Calculated properties

Pd19Tl5 (space group P4/mmm, No. 123); DFT (r2SCAN); net spin moment: 0.00 Bohr magnetons per atom
DyInTe2 (space group R-3m); r²SCAN+rVV10 (remark: 4f moments left out); net spin moment: 0.00 Bohr magnetons per atom
AgPO3 (space group C2/c, No. 15); DFT (r2SCAN); net spin moment: 0.00 Bohr magnetons per atom
α-BaZn2As2; r²SCAN+rVV10; net spin moment: 0.00 Bohr magnetons per atom
Li2GaAlO4 (space group R-3m); DFT (r2SCAN); net spin moment: 0.00 Bohr magnetons per atom
Ga4As2O9 (space group Pbam); hybrid DFT (HSE06); net spin moment: 0.00 Bohr magnetons per atom
Tb3Pd3Ga8 (space group Imm2, No. 44); DFT (r2SCAN) (remark: 4f moments left out); net spin moment: 0.00 Bohr magnetons per atom
Ba3NiO4 (space group R-3, No. 148); r²SCAN+U+rVV10; net spin moment: 0.00 Bohr magnetons per atom
ordered Ba0.25Sr0.75Ag (space group Pm, No. 6); DFT (r2SCAN); net spin moment: 0.00 Bohr magnetons per atom
Ti3Ga2N2 (space group P63/mmc, No. 194); DFT (r2SCAN); net spin moment: 0.00 Bohr magnetons per atom
Zn16Sn7TeO32 (space group C2/m); r²SCANh; net spin moment: 0.00 Bohr magnetons per atom
ScVO3 (space group Ibca, No. 73); DFT (r2SCAN) (remark: the magnetic order is undecided); net spin moment: 0.40 Bohr magnetons per atom